{"compound": "hydroxylated wurtzite ZnO(0001) (5.6 bridging OH/nm²)", "system": "surface Zn atom (bonded to 3 O, and to Cl of the adsorbate; 1.4 Å below the adsorbate-free surface's top heavy atom; Zn-O 1.95 to 1.97 Å, Zn-adsorbate Cl 2.44 Å) beside intact adsorbed HfCl4, adsorption density 0.92 nm⁻²", "method": "r²SCAN on r²SCAN+rVV10 geometries", "remark": "the slab has an unscreened polarization field; a bond of the surface opens", "atoms-in-molecules (AIM) charge on Zn in the ground state [e]": 1.24, "Zn Bader charge (core-hole state, incl. hole charge) [e]": 1.82}